Simulation summary

single Cr atom adsorbed on Al(110)
functional: r2SCAN+rVV10
remark: the adatom is metastable, as it's lower once it enters or rearranges the surface
place-exchange energy with a surface atom: -0.673 eV

single ruthenium adatom on copper (110) subjected to 1.5% in-plane biaxial compression
functional: r2SCAN+rVV10
place-exchange energy with a surface atom: -0.176 eV